Calculated properties

| compound | theory | total energy with respect to the Ima2 structure [meV/atom] |
|---|---|---|
| low quartz (silicon dioxide) | MACE-MPA-0 (machine-learned potential) | 2.88 |